First-principles data

Compound  Symmetry  System  Functional  Remark  Result
SrMo2Si2C  P4/mmm, No. 123  -  DFT-PBEsol  -  lowest optical phonon at the zone centre (negative if imaginary) 139.2 cm⁻¹; resistivity from phonons at 300 K (in the basal plane) 25.79 μΩ cm; resistivity from phonons at 300 K (along c) 82.65 μΩ cm; electron-phonon coupling constant λ 0.410; electrons' mean free path at 300 K 5.411 nm
Ba4MgCd  P4/mmm  -  DFT-PBEsol  -  elastic constant C33 20.01 GPa; elastic constant C44 11.51 GPa; Poisson's ratio (Hill average) 0.217; longitudinal speed of sound in a polycrystal 2.545 km/s; transverse speed of sound in a polycrystal 1.530 km/s; elastic Debye temperature 141.7 K
Mg4SnSiO8  F-43m, No. 216  -  DFT-PBEsol  -  volume 10 Å³ per atom
Sr2AgCuAs2  P-6m2, No. 187  -  SevenNet-0 (machine-learned potential)  -  elastic constant C44 19.34 GPa; Poisson's ratio (Hill average) 0.325; longitudinal speed of sound in a polycrystal 3.762 km/s; transverse speed of sound in a polycrystal 1.916 km/s; elastic Debye temperature 220.7 K
CrB-type YGe  Cmcm, No. 63  -  MS-B86bl  -  volume 23 Å³ per atom
Ga3AlP3Sb  Amm2  -  TASK  -  hole mass (harmonic mean over directions) 0.246 m_e
MgCdSeS  Pmm2  -1.5% biaxial strain in the (001) plane  HSE03  without LO-TO splitting  highest zone-center phonon frequency 277 cm⁻¹
Co6Zn3Si2Ge  Cmmm, No. 65  under biaxial strain of +2% in the (001) plane  SevenNet-0 (machine-learned potential)  -  volume 12 Å³ per atom
Sc4SiGeS2  I-4m2, No. 119  -  HSEsol  -  calculated band gap 0.0 eV
Sr2As  I4/mmm, No. 139  -  DFT-PBEsol  -  volume 32 Å³ per atom
BiAsSe3  R3m, No. 160  at 1 gigapascals  sX-LDA  -  calculated band gap 0.4 eV
BaRhAsO6  P312, No. 149  -  PBEsol+DMFT  -  calculated band gap 0.4 eV